- Au₂La₂Ca (P4/mbm, no. 127): r2SCAN spectral reflectance R(λ) at 450 nm 49 %, spectral reflectance R(λ) at 550 nm 62 %, spectral reflectance R(λ) at 633 nm 61 %, spectral reflectance R(λ) at 650 nm 62 %
- hcp Pr: r2SCAN electron occupation of the 5d subshell per praseodymium atom 2.2, praseodymium 5d band centre (filled states only, Fermi level at zero) -0.89 eV
- Cs4H2ClF (Imma): r²SCAN+rVV10 zz component of the Cl electric-field-gradient tensor in its principal axis system -0.27 ×10²¹ V/m², EFG asymmetry parameter η at the Cl site 0.28, magnitude of C_Q(Cl) 0.539 MHz, maximum chlorine nuclear quadrupole resonance (NQR) frequency 0.273 MHz, zz component of the F electric-field-gradient tensor in its principal axis system 0.179 ×10²¹ V/m², EFG asymmetry parameter η at the F site 0.69
- NiCoTe₂O₆ (C2, no. 5): r²SCAN+U shifted to the HSE06 gap refractive index along the b axis at 589 nm 2.01, 589 nm refractive index for polarization 14° off the c-axis 2.04, 589 nm refractive index along an indicatrix axis inclined at 52° to a 2.19